{"compound": "ferroelectric orthorhombic (Pca2_1) Hf0.75Zr0.25O2 with 4.69% uncompensated oxygen vacancies (per O site)", "system": "no applied stress, one quasirandom Hf24Zr8O61 supercell, single-domain homogeneous reversal, Pbcm-mediated, O crossing from one side of the cation planes to the other", "method": "r2SCAN+rVV10", "transition-state cell volume normalized per cation site [Å3]": 32.07, "calculated energy band gap (at the transition state) [eV]": 1.7}
{"compound": "SiGe", "space_group": "F-43m", "system": "recoiling Ge atom, PKA coordinated by 4 Si, 144-atom supercell, 0 K, recoil direction [-0.2 -1 -0.57], 29° from the direction to a bonded neighbor, impact parameter 1.2 Å with the Si atom 2.1 Å ahead, single trajectory, PKA energy 22.6 eV", "method": "PBEsol on r2SCAN geometries", "remark": "not checked against measurements", "trajectory maximum of E_pot − E_pot(perfect crystal) [eV]": 16.45}
{"compound": "amorphous multicomponent oxide with In, Ga and Zn cations in a mole ratio of 1:3:2", "system": "O atom (neighbours Ga at 1.83 Å (which has 4 O), Ga at 1.84 Å (4 O), Zn at 2.08 Å (5 O); 2.86 Å from the defect) at an O vacancy holding one H (charge -1; as H on metal; the missing O was bonded to 1 In and 2 Ga; nearest metals Ga at 1.8 Å, Ga at 2.0 Å, Ga at 2.8 Å, In at 3.0 Å and Zn at 3.3 Å)", "method": "LAK ΔSCF on r2SCAN geometries", "remark": "not checked against measurements; a learned potential made the glass; metals trap two of the electrons, and in HSE06 such forms are almost never as stable as charge +1; includes a lasting rearrangement of the glass; without the cell's charged background, about 0.2 eV higher per unit of positive charge", "O 1s binding energy relative to the average for oxygen in the defect-free film [eV]": -0.51}
{"compound": "oxygen-doped wurtzite Al0.75Sc0.25N (6.25% of the anion sites) with 2.08% compensating cation vacancies", "system": "(0001) film, εxx = εyy = +1%, single SQS cell (Al35Sc12N45O3)", "method": "r2SCAN+rVV10", "Bader charge of Al (average) [e]": 2.50, "Bader charge of Sc (average) [e]": 1.91, "Bader charge of N (average) [e]": -2.34, "Bader charge of O (average) [e]": -1.60}
{"compound": "slab model of the tetragonal Hf0.5Zr0.5O2 (110) surface (P42/nmc, free-standing, 4 cation layers)", "system": "indexed on a 3.6 × 3.6 × 5.2 Å cell, Hf and Zr in alternate planes, in-plane lattice relaxed, with areas as cut, bare, held to its symmetry", "method": "one-shot HSE06 on r2SCAN+rVV10 orbitals and geometries", "remark": "not checked against measurements", "parent-crystal ΔE vs. bulk monoclinic (P21/c) [meV per cation]": 125.9}
{"compound": "gaseous ZnHI⁻", "system": "doublet, anion of: hydridoiodozinc", "method": "ωB97X-D3(BJ)", "ZPVE [eV]": 0.131}
{"compound": "a 4-layer stack of MoSe2 in AbA BcB AbA BcB stacking", "system": "sites lettered from the bottom, anions in capitals", "method": "rev-vdW-DF2", "remark": "not checked against measurements", "absolute VBM position (referenced to the vacuum above) [eV]": -5.262, "E_CBM w.r.t. the vacuum above the top surface [eV]": -4.316}
{"compound": "added oxygen atom in amorphous TiN", "system": "arithmetic mean over the sampled cells, lowest-energy position", "method": "DFT-r2SCAN", "remark": "a most stable site has a host atom moved to another place, and a lower one may have been missed; a learned potential made the glass", "distance from O to the nearest host atom [Å]": 1.93, "coordination number of O": 3.5}
{"compound": "a-Ga2O3", "system": "Ga atom (bonded to 5 O; 3.69 Å from the defect) at an O vacancy (charge +2; the missing O was bonded to 3 Ga; nearest metals Ga at 2.0 Å, Ga at 2.1 Å, Ga at 2.7 Å, Ga at 3.0 Å and Ga at 3.0 Å)", "method": "LAK on r2SCAN geometries", "remark": "such values missed their lab check; a learned potential made the glass", "quadrupole interaction constant C_Q of the ⁷¹Ga nucleus [MHz]": 19.6}
{"compound": "CaMgPd", "space_group": "Pnma", "system": "r2SCAN cell and atomic positions, with c > a > b", "method": "DFT-HSE06", "ρ₀λ product along a (constant mean free path approximation) [×10⁻¹⁶ Ω m²]": 15.7, "(ρ₀λ)_b, constant mean free path [×10⁻¹⁶ Ω m²]": 14.0, "c-axis ρ₀λ figure of merit in the constant-mean-free-path approximation [×10⁻¹⁶ Ω m²]": 17.9, "ρλ product (constant mean free path, from the direction-averaged conductivity) [×10⁻¹⁶ Ω m²]": 15.7}
{"compound": "the gas-phase ion-pair formation e⁻ + SnF4(AsH3) → SnF4⁻ + AsH3⁺ + e⁻", "method": "B2GP-PLYP-D3(BJ)//ωB97X-D3(BJ)", "remark": "not checked against measurements", "thermochemical threshold at 0 K [eV]": 7.70}
{"compound": "MoOI4* → MoI4* + O* on the Mo/Si-terminated (110) surface of tetragonal MoSi2", "method": "RPBE//rev-vdW-DF2", "remark": "this method puts whole depositions too far uphill", "reaction energy at infinite separation of the adsorbed species [eV]": -0.57}
{"compound": "monoclinic ZrO2", "system": "As_O center, charge +1, on the O site with 3 Zr at 2.05 to 2.16 Å, atom: O with 1 As at 1.97 Å and 3 Zr at 2.13 to 2.35 Å, 2.0 Å from the defect", "method": "PBEsol ΔSCF on r2SCAN geometries", "remark": "such values missed their lab check", "oxygen 1s core-electron binding energy minus its value at the same site in the defect-free lattice [eV]": 0.98, "ΔEB(O 1s) relative to the perfect-crystal O site average [eV]": 0.75}
{"compound": "aqueous conversion of [Zr(C2H3O2)2(OH)2(H2O)] (distorted pentagonal bipyramidal, singlet, ligand bound by 4 carboxyl O) to [Zr(C2H3O2)2(OH)2(H2O)3] (pentagonal bipyramidal, singlet, ligand bound by 2 carboxyl O)", "system": "balanced by liquid water; ligand, in any protonation state: acetate", "method": "PBE0-D3(BJ)/SMD//B3LYP-D4 with no outer waters", "remark": "not checked against measurements", "standard ΔG at 25 °C [kJ/mol]": 23.2}
{"compound": "monoclinic Hf0.5Zr0.5O2 (P21/c) with Ca on 3.12% of its metal sites, 1.56% of its O sites vacant as charge compensation and an extra 1.56% vacant without it", "system": "0 GPa, Zr16Hf15CaO62 quasirandom supercell, single configuration", "method": "HSE06 on r2SCAN+rVV10 geometries", "remark": "not checked against measurements", "offset of the highest occupied level from that of the polar Pca2_1 phase, aligned at the anions [eV]": -0.51, "CBM position referenced to the CBM of the polar Pca21 phase, using anion alignment [eV]": -0.39}
{"compound": "H-covered Si(001)-2×1, strained by −1.5% in its plane", "system": "neutral Sn atom on Si's site, 2.29 nm² cell", "method": "r2SCAN+rVV10", "change in the cell's outward dipole (with Sn in the sixth atomic layer, from the slab with Sn in the ninth atomic layer) [e Å]": 0.00}
{"compound": "aqueous-phase [Ni(C3H6NO3)(H2O)4]+", "system": "octahedral, triplet, ligand bound by 1 amine N and 1 carboxyl O, protonated at alcohol O; ligand, in any protonation state: L-serinate", "method": "B3LYP-D4/C-PCM with 12 explicit outer waters", "average bond distance between Ni and the carboxyl O of the ligand [Å]": 2.037, "average Ni–N(amine) bond length [Å]": 2.089, "average Ni–O distance to the coordinated water molecules [Å]": 2.123, "number of H-bonds donated by the solute to the outer waters": 8, "number of hydrogen bonds donated to the solute by outer-shell water molecules": 7}
{"compound": "CoSi2", "space_group": "Fm-3m", "system": "vacancy-assisted Ti migration, substitutional on the Co site, paired with V_Co", "method": "optB86b-vdW on r2SCAN geometries", "remark": "not checked against measurements", "solute–vacancy binding energy (positive = attractive) [eV]": 1.29}
{"compound": "the gas-phase oxidative addition Co(CO)2(NO) + SiH2Cl2 → CoH(SiHCl2)(CO)2(NO)", "method": "ωB97M-V//ωB97X-D3(BJ)", "remark": "this method missed its lab check on activation energies; the saddle lies below the product; spin-contaminated; part of the path wasn't followed, so the barrier may be higher", "ΔH‡(298 K) from separated reactants on the singlet surface [kJ/mol]": -50.0}
{"compound": "bare Ru(0001) vs. a-SiO2 (4.1 OH/nm²)", "system": "initial uptake of (1,3-cyclohexadiene)(p-cymene)ruthenium after the inhibitor (dimethylamino)trimethylsilane (100 Pa; a layer with a one-molecule gap in each cell wherever it stays), precursor pressure of 10 Pa", "method": "transition-state theory on rev-vdW-DF2//r2SCAN+rVV10 (no better than guessing on published processes)", "remark": "this method missed its lab check on sticking probabilities; first steps on ideal surfaces, not a film's selectivity; one patch of a glass that a learned potential made; the limits are for a further step that takes 1 s or no time; the slab has a lower form; this approach missed its lab check on selectivity; uptake on Ru(0001) may be too high; uptake on SiO2 is rough", "lower bound on the orders of magnitude by which uptake is faster on Ru(0001) than on SiO2 at 150 °C": 15.0, "lower bound on the orders of magnitude by which uptake is faster on Ru(0001) than on SiO2 at 250 °C": 7.4, "upper end of the range of log10(rate on Ru(0001) / rate on SiO2) for uptake at 150 °C": 24.1, "upper end of the range of log10(rate on Ru(0001) / rate on SiO2) for uptake at 250 °C": 23.3}
{"compound": "CH3CH2CH2CH2_ads → CH3CH2CH2CH_ads + H_ads on silicon-terminated NbSi2(10-12)", "method": "rev-vdW-DF2", "remark": "this method missed its lab check; the barrier may be too low, as DFT didn't follow the whole path", "energy barrier for the surface reaction from the adsorbed initial state [eV]": 0.89}
{"compound": "amorphous multicomponent oxide with In, Ga and Zn cations in a mole ratio of 4:1:1", "system": "O atom (bonded to 1 In, 1 Ga and 2 Zn; 3.09 Å from the defect) at interstitial H (charge +1; as a hydroxyl; nearest metals Zn at 2.3 Å, In at 2.6 Å, Ga at 2.7 Å, In at 2.7 Å and In at 2.9 Å)", "method": "DFT-r2SCAN", "remark": "such values missed their lab check; a learned potential made the glass; includes a lasting rearrangement of the glass", "oxygen-17 quadrupolar coupling C_Q [MHz]": -2.52, "quadrupolar asymmetry": 0.51}
{"compound": "bulk crystalline LaF3", "space_group": "P-3c1", "system": "etch reaction LaF3(s) + 3 HBr(g) → LaBr3(g) + 3 HF(g)", "method": "RPBE//r2SCAN+rVV10", "remark": "only r2SCAN+rVV10 has a lab check's verdict", "energy change of the overall reaction per etched atom [eV]": 2.57}
{"compound": "low-density amorphous InGaZnO4 (5.24 g/cm³)", "system": "O atom (bonded to 2 Ga and 1 Zn; 2.82 Å from the defect) at an O vacancy (charge +2; the missing O was bonded to 2 Ga and 1 Zn; nearest metals Ga at 2.2 Å, Zn at 2.3 Å, Ga at 2.6 Å, Zn at 3.0 Å and Ga at 3.3 Å)", "method": "LAK on r2SCAN geometries", "remark": "such values missed their lab check; a learned potential made the glass; the structure isn't a minimum in HSE06; includes a lasting rearrangement of the glass", "oxygen-17 quadrupolar coupling C_Q [MHz]": 5.22}